Formula & Space group & Case & Theory & Remark & Result \\
\hline
W3Mo5N8 & P-3m1 & - & r2SCAN meta-GGA & - & mean density of states in a window of roughly ±0.4 eV centred on E$_F$ 0.355 states/eV per atom \\
Cr$_3$Ti$_4$N$_7$ & C2/m & lattice fixed to that of Zr$_4$Cr$_3$N$_7$ & DFT (PBEsol) & - & mean density of states in a window of roughly ±0.4 eV centred on E$_F$ 0.478 states/eV per atom; spin polarization P close to the Fermi level 2.84 %; largest on-site spin moment 2.700 μ_B \\
WAsO5 & Pnma & on the lattice of WPO5 & DFT (PBEsol) & doubtful & mean density of states in a window of roughly ±0.4 eV centred on E$_F$ 0.330 states/eV per atom \\
MnTe (manganese telluride) & Fm-3m & NM calculation & PW91 & - & mean density of states in a window of roughly ±0.4 eV centred on E$_F$ 2.499 states/eV per atom \\
Ca$_5$Ge$_3$H & I4/mcm & - & PBE+D3(BJ) & doubtful & mean density of states in a window of roughly ±0.4 eV centred on E$_F$ 0.424 states/eV per atom \\
GeSi$_2$C$_2$Sn & P3m1 & biaxially strained by +2.25% in the (0001) plane & SCAN & doubtful & mean density of states in a window of roughly ±0.4 eV centred on E$_F$ 0.079 states/eV per atom \\
IrMoSiGe & Pmm2 & pressure: 3 GPa & DFT-LDA & - & mean density of states in a window of roughly ±0.4 eV centred on E$_F$ 0.537 states/eV per atom \\
NbBiC$_2$ & P3m1 & - & rev-vdW-DF2 & - & mean density of states in a window of roughly ±0.4 eV centred on E$_F$ 0.357 states/eV per atom \\